Computed values

Compound; Symmetry; Case; Functional; Remark; Result
Cu; Fm-3m; suspended (110)-oriented film, 2.28 nm in thickness,, 18 atomic layers, 300 K, current along [1-10]; r2SCAN meta-GGA; not checked against measurements; "G_ball/W (ΔE_F = -0.2 eV) 33.9 G₀/nm; G_ball/W (ΔE_F = -0.1 eV) 34.1 G₀/nm; G_ball/W (ΔE_F = +0.1 eV) 34.0 G₀/nm; G_ball/W (ΔE_F = +0.2 eV) 34.3 G₀/nm"
CoSi₂; Fm-3m; suspended (111)-oriented film, 1.74 nm in thickness,, 17 atomic layers, both faces Si-terminated and cut 1.53 Å above the next Si layer, 300 K, current along [10-1]; RPBE on rescaled r2SCAN geometries; not checked against measurements; "G_ball/W (ΔE_F = -0.2 eV) 17.8 G₀/nm; G_ball/W (ΔE_F = -0.1 eV) 16.3 G₀/nm; G_ball/W (ΔE_F = +0.1 eV) 15.5 G₀/nm; G_ball/W (ΔE_F = +0.2 eV) 14.8 G₀/nm"
WC; P-6m2; suspended (0001)-oriented film, 2.98 nm in thickness,, 21 atomic layers, both faces W-terminated, 300 K, current along [1-100]; PBEsol on rescaled r2SCAN geometries; not checked against measurements; "G_ball/W (ΔE_F = -0.2 eV) 16.5 G₀/nm; G_ball/W (ΔE_F = -0.1 eV) 15.2 G₀/nm; G_ball/W (ΔE_F = +0.1 eV) 11.5 G₀/nm; G_ball/W (ΔE_F = +0.2 eV) 10.3 G₀/nm"
Au; Fm-3m; free-standing 3.06 nm thick (110) film, 21 atomic layers, 300 K, current along [1-10]; RPBE on rescaled r2SCAN geometries; not checked against measurements; "G_ball/W 35.1 G₀/nm; ballistic conductance normalised to cross-sectional area 0.872 ×10¹⁵ S/m²; bulk-normalized ballistic conductance per area 0.999; σ/σ_bulk in the constant relaxation time approximation with τ = τ_bulk 0.951"
MoP; P-6m2; suspended (10-10)-oriented film, 0.84 nm in thickness,, 6 atomic layers, unlike faces with the top one P-terminated, 300 K, current along [1-210]; RPBE on rescaled r2SCAN geometries; not checked against measurements; "G_ball/W 7.69 G₀/nm; ballistic conductance normalised to cross-sectional area 0.704 ×10¹⁵ S/m²; bulk-normalized ballistic conductance per area 1.17; σ/σ_bulk in the constant relaxation time approximation with τ = τ_bulk 0.660"
Al; Fm-3m; suspended (111)-oriented film, 0.69 nm in thickness,, 3 atomic layers, 300 K, current along [1-21]; RPBE on rescaled r2SCAN geometries; not checked against measurements; "G_ball/W (ΔE_F = -0.2 eV) 10.5 G₀/nm; G_ball/W (ΔE_F = -0.1 eV) 10.1 G₀/nm; G_ball/W (ΔE_F = +0.1 eV) 11.3 G₀/nm; G_ball/W (ΔE_F = +0.2 eV) 11.2 G₀/nm"
Ir; Fm-3m; suspended (100)-oriented film, 0.39 nm in thickness,, 2 atomic layers, 300 K, current along [001]; RPBE on rescaled r2SCAN geometries; "not checked against measurements; the relaxation wasn't fully converged; functionals differ widely on its moments"; "G_ball/W (ΔE_F = -0.2 eV) 12.2 G₀/nm; G_ball/W (ΔE_F = -0.1 eV) 12.4 G₀/nm; G_ball/W (ΔE_F = +0.1 eV) 10.7 G₀/nm; G_ball/W (ΔE_F = +0.2 eV) 10.4 G₀/nm"
PtAl; P2₁3; suspended (100)-oriented film, 0.24 nm in thickness,, 2 atomic layers, both faces Al/Pt-terminated and cut 0.92 Å above the next Al/Pt layer, 300 K, current along the more conductive in-plane <100> axis; RPBE on rescaled r2SCAN geometries; not checked against measurements; "G_ball/W 4.08 G₀/nm; ballistic conductance normalised to cross-sectional area 1.28 ×10¹⁵ S/m²; bulk-normalized ballistic conductance per area 5.52; σ/σ_bulk in the constant relaxation time approximation with τ = τ_bulk 9.30"
NiSi; Pnma; suspended (010)-oriented film, 1.17 nm in thickness,, 7 atomic layers, with 3.5 O atoms/nm² adsorbed in an ordered layer on the top face, 300 K, current along [100]; r2SCAN meta-GGA; not checked against measurements; "G_ball/W 7.06 G₀/nm; ballistic conductance normalised to cross-sectional area 0.469 ×10¹⁵ S/m²; bulk-normalized ballistic conductance per area 0.724; σ/σ_bulk in the constant relaxation time approximation with τ = τ_bulk 0.453; fraction of the adsorbate-free film's ballistic conductance along the same lattice direction 0.785"
NbAs; I4₁md; suspended (001)-oriented film, 1.18 nm in thickness,, 8 atomic layers, unlike faces with the top one Nb-terminated, with 8.3 F atoms/nm² adsorbed in an ordered layer on the top face, 300 K, current along the more conductive in-plane <100> axis; PBEsol on rescaled r2SCAN geometries; not checked against measurements; "G_ball/W (ΔE_F = -0.2 eV) 8.83 G₀/nm; G_ball/W (ΔE_F = -0.1 eV) 8.75 G₀/nm; G_ball/W (ΔE_F = +0.1 eV) 5.71 G₀/nm; G_ball/W (ΔE_F = +0.2 eV) 3.71 G₀/nm"
Nb; Im-3m; free-standing 0.67 nm thick (111) film, 7 atomic layers, 300 K, current along [1-21]; r2SCAN meta-GGA; "not checked against measurements; magnetic here, unlike the bulk, perhaps spuriously; functionals differ widely on its moments"; "G_ball/W 4.50 G₀/nm; ballistic conductance normalised to cross-sectional area 0.520 ×10¹⁵ S/m²; bulk-normalized ballistic conductance per area 0.280; σ/σ_bulk in the constant relaxation time approximation with τ = τ_bulk 0.145; proportion of the ballistic conductance G_bal in the spin channel with the higher transmission 50 %"
CoSi; P2₁3; suspended (100)-oriented film, 1.1 nm in thickness,, 20 atomic layers, both faces Co/Si-terminated and cut 0.87 Å above the next Co/Si layer, with 5.2 O atoms/nm² adsorbed in an ordered layer on the top face, 300 K, current along the less conductive in-plane <100> axis; r2SCAN meta-GGA; "not checked against measurements; magnetic here, unlike the bulk, perhaps spuriously"; "G_ball/W (ΔE_F = -0.2 eV) 2.98 G₀/nm; G_ball/W (ΔE_F = -0.1 eV) 2.64 G₀/nm; G_ball/W (ΔE_F = +0.1 eV) 2.30 G₀/nm; G_ball/W (ΔE_F = +0.2 eV) 2.03 G₀/nm"
Ta; Im-3m; suspended (110)-oriented film, 3.04 nm in thickness,, 13 atomic layers, 300 K, current along [1-1-1]; RPBE on rescaled r2SCAN geometries; "not checked against measurements; a lower magnetic state may have been missed"; "G_ball/W 53.3 G₀/nm; ballistic conductance normalised to cross-sectional area 1.34 ×10¹⁵ S/m²; bulk-normalized ballistic conductance per area 0.796; σ/σ_bulk in the constant relaxation time approximation with τ = τ_bulk 0.660"
CoAl; Pm-3m; free-standing 0.8 nm thick (110) film, 4 atomic layers, 300 K, current along [001]; DFT (PBEsol); not checked against measurements; "G_ball/W 9.51 G₀/nm; ballistic conductance normalised to cross-sectional area 0.923 ×10¹⁵ S/m²; bulk-normalized ballistic conductance per area 1.90; σ/σ_bulk in the constant relaxation time approximation with τ = τ_bulk 1.46"
RhAl; Pm-3m; free-standing 0.63 nm thick (110) film, 3 atomic layers, with 8 F atoms/nm² adsorbed in an ordered layer on the top face, 300 K, current along [001]; PBEsol on rescaled r2SCAN geometries; not checked against measurements; "G_ball/W 5.38 G₀/nm; ballistic conductance normalised to cross-sectional area 0.662 ×10¹⁵ S/m²; bulk-normalized ballistic conductance per area 1.37; σ/σ_bulk in the constant relaxation time approximation with τ = τ_bulk 1.06; fraction of the adsorbate-free film's ballistic conductance along the same lattice direction 0.784"
NiAl; Pm-3m; suspended (111)-oriented film, 1.07 nm in thickness,, 13 atomic layers, both faces Al-terminated, with 7.1 N atoms/nm² adsorbed in an ordered layer on the top face, 300 K, current along [1-21]; RPBE on rescaled r2SCAN geometries; not checked against measurements; "G_ball/W 8.53 G₀/nm; ballistic conductance normalised to cross-sectional area 0.605 ×10¹⁵ S/m²; bulk-normalized ballistic conductance per area 0.596; σ/σ_bulk in the constant relaxation time approximation with τ = τ_bulk 0.379; fraction of the adsorbate-free film's ballistic conductance along the same lattice direction 0.863"